DFT results

formula	symmetry	theory	remark	excess enthalpy over a mechanical mixture of C2/m AsS and C2/m AsO [meV per atom]
As<sub>2</sub>SO	P-1, no. 2	optB88-vdW	doubtful: it includes the strain energy of another functional's geometry	31.49